Computed values

amorphous SiO$_2$ surface bearing 4.1 OH groups per nm², trimethylaluminium adsorbed on a full inhibitor layer of acetic acid (bound by AcOH + OH* → C2H3O2* + H2O; 3.4 per nm²), less one molecule per cell,, in-plane cell area 1.45 nm², pressure of the gas 10 Pa by transition-state theory on ωB97M-V//r²SCAN+rVV10 (remark: not checked against measurements; one patch of a glass that a learned potential made; the slab has a lower form; with estimated vibrations) → log10 of the equilibrium fractional coverage by the intact molecule, ignoring reactions (250 °C) -3.7
amorphous HfO$_2$ surface bearing 6.7 OH groups per nm², reaction O-[C3H9Si]* + Hf(NMe2)4 → O-Hf(NMe2)3* + [C3H9Si]NMe2 (Hf(NMe2)4 = tetrakis(dimethylamido)hafnium) at a full inhibitor layer of chlorotrimethylsilane (bound by SiMe3Cl + H* → SiC3H9* + HCl; 2.5 per nm²), surface cell area 1.19 nm² by r²SCAN+rVV10 (remark: an unconfirmed saddle; one patch of a glass that a learned potential made; other bonds change too) → reacting Si-N distance at the transition state 2.38 Å, reacting Hf-O distance at the transition state 2.24 Å, reacting Si-O distance at the transition state 1.79 Å, reacting Hf-N distance at the transition state 2.10 Å
a-InGaZnO$_4$, Zn atom (bonded to 4 O; to 5 O without the defect; 2.50 Å from the defect) at an O vacancy holding one H (charge -1; as H on metal; the missing O was bonded to 2 Ga and 1 Zn; nearest metals Ga at 1.9 Å, Zn at 2.5 Å, Ga at 2.9 Å, Ga at 3.1 Å and In at 3.6 Å) by r2SCAN meta-GGA (remark: such values missed their lab check; a learned potential made the glass; metals trap two of the electrons, and in HSE06 such forms are almost never as stable as charge +1; includes a lasting rearrangement of the glass) → quadrupole coupling C_Q of ⁶⁷Zn 21.9 MHz, field-gradient asymmetry η 0.43
clean Ru(0001) surface, (cyclopentadienyl)tris(dimethylamido)hafnium adsorbed on a full inhibitor layer of ethanethiol (bound by EtSH → C2H5S* + ½ H2; 6.3 per nm²), less one molecule per cell,, surface cell area 1.57 nm² by optB88-vdW//r²SCAN+rVV10 (remark: not checked against measurements) → molecular adsorption energy (negative if bound) -0.85 eV
clean Cu(111) surface, pentakis(dimethylamido)tantalum adsorbed on a full inhibitor layer of acetic acid (bound by AcOH → C2H3O2* + ½ H2; 6.7 per nm²), less one molecule per cell,, in-plane cell area 1.48 nm², pressure of the gas 10 Pa by transition-state theory on r²SCAN+rVV10 (remark: not checked against measurements; with estimated vibrations) → log10 of the equilibrium fractional coverage by the intact molecule, ignoring reactions (250 °C) -8.4
diamond cubic Si (Fd$\bar{3}$m, no. 227), defect pair of Au on a lattice site and H in an interstitial position, total spin moment of 2 μB in the 0 charge state and 1 μB in the -1 charge state by HSE06 hybrid DFT (remark: the spin is unsure; one vibration describes it poorly; such barriers missed their lab check, and real ones can be far lower) → Marcus capture barrier (electron capture at charge 0) 0.15 eV
polar Pca2₁ phase of Hf$_{0.5}$Zr$_{0.5}$O$_2$ with 6.25 cat.% Gd and compensating vacancies on 1.56% of O sites, (001) film, +1% biaxial strain, Hf$_{15}$Zr$_{15}$Gd$_2$O$_{63}$ SQS cell, homogeneous polarization switching via the tetragonal phase by DFT (PBEsol) (remark: the same calculation in r2SCAN+rVV10 missed its lab check; the tetragonal structure is no minimum here, so the path may pass by others; real films switch at far lower fields) → intrinsic coercive field from the path's steepest slope (forward) 10.0 MV/cm, intrinsic coercive field from the path's steepest slope (backward) 8.2 MV/cm
electron-induced dipolar dissociation of gaseous IrF$_3$Cl into F⁻ and IrF$_2$Cl⁺ by PBE0-D3(BJ)//ωB97X-D3(BJ) (remark: not checked against measurements; a ground state's spin is unsure) → thermochemical threshold energy at 0 K 10.57 eV
amorphous Al2O3 on amorphous Si3N4, Si atom (bonded to 4 N at 1.71 to 1.77 Å; 1.3 Å into the amorphous Si3N4 from the interface) in a stack by PBEsol ΔSCF on HSE06 geometries (remark: atoms' shifts narrowly missed their lab check; one small model of the interface; the frozen core made Si's shifts 12% too large in test molecules) → core-level Si 2p binding-energy shift (relative to the mean line inside the amorphous Si3N4) -0.02 eV, initial-state part of the Si 2p shift (relative to the mean line inside the amorphous Si3N4) -0.20 eV, final-state (screening) part of the Si 2p shift (relative to the mean line inside the amorphous Si3N4) 0.18 eV
gaseous nPrSH, name: 1-propanethiol by binary-encounter-Bethe (BEB) theory on Hartree-Fock orbitals with an ωB97M-V threshold (remark: not checked against measurements) → electron-impact ionization rate coefficient (Maxwellian electrons, kT = 2 eV) 3.4e-16 m³/s, electron-impact ionization rate coefficient (Maxwellian electrons, kT = 3 eV) 2.6e-15 m³/s, electron-impact ionization rate coefficient (Maxwellian electrons, kT = 5 eV) 1.6e-14 m³/s, electron-impact ionization rate coefficient (Maxwellian electrons, kT = 10 eV) 8.4e-14 m³/s